DFT results

rutile TiO2 with 1 Mg for Ti and 1 O vacancy in 16 formula units (lowest arrangement found, stress-free, space group Cm) was studied in DD-PBE0 on r2SCAN+rVV10 geometries (remark: not checked against measurements), where its calculated electronic band gap equals 3.28 eV. An In atom (bonded to 5 O; 3.72 Å from the defect) at an O vacancy (charge 0; the missing O was bonded to 1 In and 2 Ga; nearest metals Ga at 1.5 Å, Ga at 1.7 Å, In at 2.4 Å, In at 3.2 Å and Ga at 3.6 Å) in InGaZnO₄ quenched into the amorphous state at 3 K ps⁻¹ was studied in HSE06 on r2SCAN geometries (remark: such values missed their lab check, which had only other elements; a learned potential made the glass; the sign means little, as η is near 1), where its quadrupole coupling constant C_Q of ¹¹⁵In equals 254 MHz. gaseous BMe2(OMe) (name: methoxydimethylborane) was studied in ωB97M-V without VV10//ωB97X-D3(BJ) (remark: not checked against measurements), where its isotropic static electronic polarizability equals 8.61 Å³. Within harmonic transition-state theory on r2SCAN+rVV10//rev-vdW-DF2, RuH(PF₂)₂(PF₃)₂(a) → Ru(PF₂)₂(PF₃)₂(a) + H(a) on the Ru(0001) facet (remark: the same calculation in rev-vdW-DF2 missed its lab check on barriers) is found to have a log10 k_b (s⁻¹ per site, unit coverages) at 300 °C of 10.9. Within DFT-r2SCAN, F interstitial in amorphous In-Ga-Zn-O (In:Ga:Zn = 4:1:1) (at a site where it rests at charge -1 as a fluoride ion, with F bonded to In at 2.18 Å, In at 2.20 Å, Zn at 2.23 Å, Fermi level at the conduction band minimum, against ½F2) (remark: a learned potential made the glass; not checked against measurements; one site in one model) is found to have a defect formation energy, q = -1 of -3.11 eV. hydroxylated anatase TiO₂(001) with 4.7 terminal OH/nm² after adsorption of 3.1 HCl/nm² (1.28 nm² cell) was studied in r2SCAN+rVV10, where its mean QTAIM (Bader) atomic charge in the starting surface, surface O subsequently bonded to 1 added H equals -1.12 e, its mean atoms-in-molecules (AIM) Bader charge after the modification for surface O having 1 added H in its coordination shell equals -1.24 e, its starting mean length of the surviving O–Ti back bonds at surface O to which 1 added H will be bonded equals 1.809 Å and its mean O–Ti back-bond length after modification, intact back bonds of surface O bonded to 1 added H equals 2.043 Å. a w-GaN(0001) capacitor (Ta(110) electrodes, shorted, V = 0) (8 cation planes thick, bcc Ta strained to fit the film, single domain, planes counted from the interface that the polarization points away from) was studied in r2SCAN+rVV10 (remark: not checked against measurements; an interface reacted), where its mean cation Bader charge q_Bader in cation plane 7 equals 1.40 e and its mean cation Bader charge q_Bader in cation plane 8 equals 0.42 e. S at the asymmetric 61.9° grain boundary (1 -5 5)/(-7 -1 1) (Σ17) in fluorite CoSi2 (lowest arrangement found, 3.96 solute atoms per nm²) was studied in RPBE (remark: not checked against measurements; the solute changed the boundary's structure), where its ⟨E_seg⟩ per solute atom (from its most stable bulk CoSi₂ site, negative if bound) equals -3.10 eV. the gas-phase dissociative ionization e⁻ + IrOF3 → IrF3 + O⁺ + 2 e⁻ was studied in ωB97M-V//ωB97X-D3(BJ) (remark: not checked against measurements), where its thermochemical threshold at 0 K equals 17.48 eV. Within DFT-HSE06, an O vacancy with added 2 F near the interface of amorphous SiO2 on amorphous InGaZnO4 (model 2) (1.3 Å into the amorphous InGaZnO4 from interface 2) (remark: one site in one model) is found to have a total spin magnetization in charge state 0 of 0.00 μ_B. the dissociative (e,2e) reaction of gas-phase SnF₂Br₂ leading to neutral SnFBr₂ and the F⁺ ion was studied in CCSD(T)//ωB97X-D3(BJ) (remark: not checked against measurements), where its thermochemical threshold at 0 K equals 21.99 eV. The band of the rock of NH2 bonded to Hf and Si (2 modes per cell) at the reacting site after the step N-H* + Hf(NEtMe)4 → N-Hf(NEtMe)3* + HNEtMe on low-cristobalite SiO₂(101) (NH₂ coverage: 4.9 nm⁻²) (1.6 nm² cell) was studied in r2SCAN+rVV10 (remark: such values missed their lab check in r2SCAN+rVV10; one of several forms of this termination; the product may have lower forms; less sure, as it couples to atoms that were held), where its lowest harmonic frequency in the band equals 498 cm⁻¹ and its upper end of the band's harmonic frequency range equals 520 cm⁻¹. The reaction O-H* + Hf(MeCp)2Me2 → O-Hf(MeCp)2Me* + CH4 (Hf(MeCp)2Me2 = dimethylbis(methylcyclopentadienyl)hafnium) on amorphous HfO2 with 6.7 OH per nm² (1.19 nm² cell, gas at 10 Pa) was studied in transition-state theory on r2SCAN+rVV10 (remark: this method missed its lab check on sticking probabilities; a higher saddle may lie on the way; an approximate top, which may be no true saddle; crowded by its periodic images; one patch of a glass that a learned potential made), where its Arrhenius activation energy of the reaction from the adsorbed state at 250 °C equals 0.83 eV, its lg(A/s⁻¹) for the forward reaction of the adsorbed reactant, T = 250 °C equals 11.0 and its log10 of the rate constant from the adsorbed state in s⁻¹ at 250 °C equals 3.0. Within PBE0-D3(BJ)//ωB97X-D3(BJ), the gas-phase dissociative electron attachment e⁻ + SeEt2 → SeEt + C2H5⁻ (remark: not checked against measurements) is found to have a thermochemical threshold at 0 K of 2.92 eV. Within r2SCAN+rVV10, one triplet O2 molecule in B- and P-doped silica glass with B:P:Si = 3:2:14 (simulated as Si₂₈B₆P₄O₇₅) (at one cell's lowest site, centred 3.11 Å from the nearest atom of the undisturbed glass, closest contact O to O 3.05 Å, at rest) (remark: the glass is a bond-switching model; the search can miss sites where the gas takes an electron or reacts) is found to have a net charge of the molecule from Bader analysis of -0.01 e, a spin population on the molecule normalised to that of the free molecule of 0.99, a bond distance within the molecule of 1.225 Å, a largest single-atom displacement of the glass network of 0.02 Å and a strain energy E_strain of the host glass of 0.00 eV. GaN (P63mc) (wurtzite structure, in compression along [10-10], other stresses relaxed) was studied in DFT-r2SCAN, where its transverse strain perpendicular to the loading direction and to [1̄21̄0] at 0.8% compressive strain equals 0.1 %, its transverse strain perpendicular to the loading direction and to [1̄21̄0] at 2% compressive strain equals 0.3 %, its transverse strain perpendicular to the loading direction and to [1̄21̄0] at 4% compressive strain equals 0.5 %, its transverse strain perpendicular to the loading direction and to [1̄21̄0] at 6% compressive strain equals 0.7 %, its transverse strain perpendicular to the loading direction and to [1̄21̄0] at 8% compressive strain equals 0.9 % and its transverse strain perpendicular to the loading direction and to [1̄21̄0] at 10% compressive strain equals 1.0 %. one Re atom on free-standing graphene with a divacancy whose 4 rim atoms are replaced by N was studied in rev-vdW-DF2 on r2SCAN+rVV10 geometries (remark: the same calculation in r2SCAN+rVV10 missed its lab check; a second code binds it more weakly), where its E_ads at the most favorable site, referenced to the isolated atom, positive for binding equals 6.92 eV and its E_TS (through-sheet penetration, free atom = 0) equals -6.83 eV. Within r2SCAN-D4//ωB97X-D3(BJ), the gas-phase ligand exchange Ir(acac)(cod) + Si2H6 → IrH(cod) + CH3C(O)CHC(CH3)OSiH2SiH3 (acac: acetylacetonate, cod: 1,5-cyclooctadiene) (remark: not checked against measurements) is found to have an enthalpy change from reactants to products at 298 K of 170.2 kJ mol⁻¹. Within TASK, an O vacancy near the interfaces of Hf₀.₅Zr₀.₅O₂ over SiO₂ on Si(001) (0.9 Å into the amorphous Hf0.5Zr0.5O2 from interface 3, the second interface of SiO2 with Hf0.5Zr0.5O2, at a site bonded to 1 Si + 2 Zr) (remark: one site in one model; includes a wider rearrangement of the stack; not converged with the cell's size; a lower structure may be missing; the same calculation in HSE06 missed its lab check) is found to have a disproportionation energy U_eff for 2 D^q → D^(q+1) + D^(q−1), q = +1 of -1.95 eV. Within LAK on r2SCAN geometries, an O atom (bonded to 1 In and 2 Ga at 1.84 to 2.18 Å) in amorphous In-Ga oxide (In:Ga = 1:1) (defect-free, quenched sample 1) (remark: such values missed their lab check; a learned potential made the glass) is found to have a ¹⁷O NMR quadrupolar coupling parameter C_Q of 5.13 MHz. Within LAK on r2SCAN geometries, an O atom (bonded to 1 In, 1 Ga and 1 Zn; 3.44 Å from the defect) at interstitial H (charge -1; as H on metal; nearest metals Zn at 1.7 Å, Zn at 1.8 Å, Zn at 1.9 Å, In at 3.3 Å and In at 3.3 Å) in amorphous In-Ga-Zn oxide (In:Ga:Zn = 5:1:3) (remark: such values missed their lab check; a learned potential made the glass; usually not the lowest form at this charge) is found to have a ¹⁷O NMR quadrupolar coupling parameter C_Q of 4.37 MHz. the gas-phase reaction Cu(acac)2 → Cu(acac)(CH3) + CH3C(O)CHCO (acac: acetylacetonate) was studied in ωB97M(2)//PBE0-D3(BJ) (remark: not checked against measurements), where its molar enthalpy of reaction at 298 K equals 254.2 kJ mol⁻¹. Within ωB97M-V//ωB97X-D3(BJ), CrCl₄⁻ formation by electron attachment to gas-phase CrOCl₄ with loss of a neutral oxygen atom (remark: not checked against measurements; far from the other functionals; spin-contaminated) is found to have a thermochemical threshold at 0 K of -2.49 eV. Within r2SCAN ΔSCF on r2SCAN+rVV10 geometries, a surface Al atom (bonded to F and 3 N; 1.8 Å below the adsorbate-free surface's top heavy atom; Al-F 1.80 Å, Al-N 1.88 Å) beside reacted HCl (split into Cl (on Al) and H (on F)) on AlN(0001) with 3/4 ML of F (1 ML = one per top-layer Al atom) (coverage 1.00 per nm²) (remark: its lab check passed, but had no case like this; the slab has an unscreened polarization field; the slab's own field lowers the top's lines by roughly 0.55 eV against the substrate's; other products may be lower) is found to have a XPS chemical shift of Al 2p3/2 from the substrate component of 0.52 eV and an initial-state term of ΔE_B(Al 2p3/2) relative to the substrate line of 0.19 eV. Within ωB97M-V without VV10//ωB97X-D3(BJ), gaseous BaS (name: barium monosulfide) (remark: not checked against measurements) is found to have an isotropic static electronic polarizability of 12.5 Å³. Within rev-vdW-DF2, BF* + H* → HF* + B* on Mo(321) (remark: not checked against measurements) is found to have a reaction energy with each species adsorbed separately of 1.67 eV. fcc Rh Σ27 (1 4̄ 1)/(1̄1 4̄ 5) asymmetric grain boundary (θ = 35.4°) with interstitial C (site ranked 2 of 129 from the most stable by a learned potential, 1.09 solute atoms per nm²) was studied in r2SCAN + Landauer transport (remark: this method missed its lab check on pure metals' clean boundaries), where its solute-induced increase in specific grain boundary resistance equals 0.008 fΩ m², its resistance–area product (RA) equals 0.453 fΩ m², its ⟨R⟩ for electrons impinging from the (1 4̄ 1) grain equals 51.8 %, its ⟨R⟩ for electrons impinging from the (1̄1 4̄ 5) grain equals 51.4 % and its areal Landauer conductance equals 1.139 ×10¹⁵ S/m². the reaction Al(N(CH3)2)* + H* → Al* + HN(CH3)2* on Al-terminated Al3Ti(110) was studied in RPBE//rev-vdW-DF2 (remark: the saddle is only one stage's, and another may be higher; a lower minimum lies just before the saddle; DFT didn't follow the whole path), where its activation barrier with respect to the separately adsorbed reactants equals 0.97 eV. Within scalar-relativistic LDA, a free pair of neutral nitrogen and rhenium atoms (lowest electronic state found, relative to the separate atoms) (remark: not checked against measurements) is found to have an interaction energy at a separation of 0.2 Å of 8248.5 eV, an interaction energy at a separation of 0.25 Å of 5043.3 eV, an interaction energy at a separation of 0.3 Å of 3280.6 eV, an interaction energy at a separation of 0.35 Å of 2197.5 eV, an interaction energy at a separation of 0.4 Å of 1512.2 eV and an interaction energy at a separation of 0.45 Å of 1071.0 eV. Pt2Si (I4/mmm) ((001) top surface, current in that plane and perpendicular to [100], single crystal with fully diffuse surfaces) was studied in r2SCAN + a Boltzmann size-effect model (remark: not checked against measurements; its bulk resistivity comes from a calculation that missed its lab check), where its electrical resistivity as a 5 nm thin film at 295 K equals 30.3 uOhm cm, its electrical resistivity as a 10 nm thin film at 295 K equals 17.6 uOhm cm and its electrical resistivity as a 20 nm thin film at 295 K equals 10.9 uOhm cm. Within ωB97M-V without VV10//ωB97X-D3(BJ), gaseous Rh(CO)3 (name: tricarbonylrhodium) is found to have an electric dipole moment of 0.49 D. Si(nPr)Cl3 adsorbed on bare TiN(100) (coverage 0.86 per nm², reacted: split into SiC3H7Cl2 (on Ti) and Cl (on Ti), 1 Si-Cl bond opened) was studied in rev-vdW-DF2 (remark: the same calculation in r2SCAN+rVV10 missed its lab check; other products may be lower), where its reactive adsorption energy E_ads vs. gas-phase adsorbate (more negative = stronger binding) equals -2.23 eV.